First-principles data

CaTiF6 (Fm-3m), (001) surface, 12.3 Å film; GGA-PBEsol; electron affinity χ 4.6 eV
In5AlPSb5 (P1, #1), neutral P antisite on the Sb site (P_Sb) (site 2 of 5), 36 atoms per supercell; r²SCAN; mean radial shift ⟨Δr⟩ of the defect's first neighbours (negative if inward) -0.210 Å; greatest distance moved by any host atom 0.240 Å
magnesium vanadium iodide (Mg2VI6) (P-31m, #162), 2D form, 1L; r²SCAN+D3(BJ); valence band maximum below the vacuum level 5.5 eV
Sn2Si4C3Ge3 (P1, #1), neutral Si vacancy (V_Si) (site 4 of 4), 24 atoms per supercell; r²SCAN; greatest distance moved by any host atom 1.775 Å
sodium praseodymium sulfide (NaPrS2) (Fddd, #70); GGA-PBEsol; cell volume per atom 23 Å³/atom
Mn6CN2 (P-31m, #162), neutral interstitial H atom (H_i), 27 atoms per supercell; HSE; DOS near E_F (about ±0.4 eV) 0.336 states/eV per atom; spin polarization near the Fermi level -28.39 %; total spin moment m_s of the cell 55.16 Bohr magnetons; max. atomic spin moment m_s 3.089 Bohr magnetons
alpha-rubidium azide; r²SCAN; unit cell dimension a 6.310 Å; cell parameter along the c axis 7.458 Å; vs measured: a = 6.36 Å (tetragonal)
CrCo5 intermetallic, (100) surface slab, ~7 Å thick ({110} of the parent cubic lattice); GGA-PBEsol (remark: doubtful); magnetic moment per atom 0.9 μB/atom